First-principles data

loss of the cyclo-CH₂CHCHCHCHCH ligand from Ru(cyclo-CH₂CHCHCHCHCH)(C₆H₆)* to the Ru(101̄1) surface, leaving Ru(C₆H₆)* was studied in optB88-vdW//rev-vdW-DF2 (remark: the same calculation in rev-vdW-DF2 missed its lab check), where its reaction barrier measured from the adsorbed reactant equals 0.29 eV.
Within RPBE//rev-vdW-DF2, the reaction CH2C(C)O* → CHC(C)O* + H* on Rh(211) is found to have a reaction barrier measured from the adsorbed reactant of 0.66 eV.
the reaction AlHI* → AlI* + H* on Mo(110) was studied in RPBE//rev-vdW-DF2 (remark: an adsorbate has partly split), where its reaction barrier measured from the adsorbed reactant equals 0.01 eV.